{"compound": "sandwich of non-crystalline HfO2 between TiN(001) slabs (oxygen content raised by 5.2 atoms per nm²)", "system": "Ti atom (bonded to 1 O at 2.00 Å and 5 N at 2.07 to 2.21 Å; 2.5 Å from the defect's centre; in the electrode's outer plane) at interstitial H (2.4 Å into the amorphous HfO2 from the electrode's outer plane) in a stack", "method": "r2SCAN ΔSCF", "remark": "atoms' shifts narrowly missed their lab check; one small model of the interface; the stack has a lower, rebuilt form", "Ti 2p core-level shift relative to the same atom in the defect-free structure [eV]": 0.01}
{"compound": "hexafluoroacetylacetone (enol) adsorbed on amorphous SiO2 with 4.1 F per nm²", "system": "coverage 0.69 per nm², intact", "method": "r2SCAN+rVV10", "remark": "one small patch, and a learned potential made the glass; the surface is metastable, as it has a lower form", "adsorption-induced deformation energy of the surface [eV]": 0.02, "ΔE_def of the adsorbate [eV]": 0.01, "interaction energy of the deformed adsorbate and surface [eV]": -0.91, "nonlocal dispersion component of E_ads [eV]": -0.59}
{"compound": "an isolated pair of neutral Sc and Pb atoms", "system": "lowest electronic state found, head-on collision, by centre-of-mass energy", "method": "scalar-relativistic CCSD(T)", "remark": "not checked against measurements; lacks spin-orbit coupling, which matters here", "closest-approach distance at 1 eV [Å]": 2.166, "closest-approach distance at 3 eV [Å]": 2.004, "closest-approach distance at 10 eV [Å]": 1.753, "closest-approach distance at 30 eV [Å]": 1.486, "closest-approach distance at 100 eV [Å]": 1.169}
{"compound": "the second transition state in the aqueous cleavage of the Si-N bond of SiH-NH at a corner of the cage Si4(NH)6, whose other corners bear H (a cluster model of silicon nitride) by water (helped by H3PO4)", "system": "3 further explicit waters, etchant at 1 mol/L, associative path; at this point: Si-N breaks and H transfer", "method": "B3LYP-D4/C-PCM", "Si(central)–N(leaving) bond length [Å]": 2.139, "magnitude of the imaginary frequency ν‡ [1/cm]": 536}